Simulation summary

DFT (PBEsol) gives 3R-CuInO2 a bulk modulus K of 134 GPa.
DFT (r2SCAN) gives B2 PdCu [Pm-3m] (at 20 GPa) (remark: doubtful) a N(E) within ~0.2 eV of EF of 0.555 states/eV per atom.